Computed values

When monoclinic MgAg2SnSe4 [C2] is calculated with PBE0, the calculated Eg is 1.99 eV.
When hexagonal Mn3Sn [P63/mmc] is calculated with PBEsol+SOC, the magnetic moment per atom is 1.24 μ_B/atom.
We ran r²SCAN on Si substituting for Ga (site 1 of 3) in In2Ga5Sb7 [I-4m2] (1 in 10) and found that its lattice parameter a is 4.441 Å, its unit cell dimension c is 43.70 Å, its average distance from the impurity site to the 4 nearest atoms is 2.647 Å and its volume change per atom is 0.612 %.
We ran PET-OMat-S (machine-learned potential) on AgZnTe2 [I-42d] (remark: without LO-TO splitting) and found that its highest-frequency Γ mode without LO–TO splitting is 165 1/cm.
When inverse spinel nickel cobaltite [Imma] is calculated with r²SCAN, the N(E) within ~0.4 eV of EF is 0.391 states/eV per atom, the spin polarization near the Fermi level is 32.16 % and the largest local spin magnetic moment μ_spin is 2.388 μB.
When hexagonal Ti4SnBiN2 [P-6m2] is calculated with OFR2, the N(E) within ~0.4 eV of EF is 0.589 states/eV per atom.
When the neutral Nb vacancy (site 1 of 5) in trigonal Nb5MoC3N3 [P3m1] (48 atoms/cell) is calculated with mBEEF, the N(E) within ~0.4 eV of EF is 0.331 states/eV per atom.
We ran r²SCAN on trigonal TlMnVCl6 [P312] and found that its magnetic moment per atom is 0.78 μ_B/atom.